DFT results

We ran DD-r2SCAN on In on Si's site next to Te on Si's site in diamond cubic Si (Fd-3m) (in its lowest form at each charge) and found that its min eig(P_ij), elastic dipole tensor, q = +1, E_F − E_VBM = 0 (positive for expansion) is 13.4 eV, its intermediate principal double-force moment of the defect (elastic dipole, positive = expansive), charge +1, Fermi level at the top of the valence band is 15.5 eV and its most positive principal value of the elastic dipole tensor for charge state +1, Fermi level pinned at the VBM (positive for an expansive defect) is 15.5 eV. When the Be(Ga)–Cd(Ga) complex in wurtzite gallium mononitride (in its lowest form at each charge) is calculated with DD-r2SCAN (remark: not checked against measurements), the min eig(P_ij), elastic dipole tensor, q = -1, E_F − E_VBM = 0 (positive for expansion) is -0.7 eV, the intermediate principal double-force moment of the defect (elastic dipole, positive = expansive), charge -1, Fermi level at the top of the valence band is 2.5 eV and the most positive principal value of the elastic dipole tensor for charge state -1, Fermi level pinned at the VBM (positive for an expansive defect) is 5.4 eV.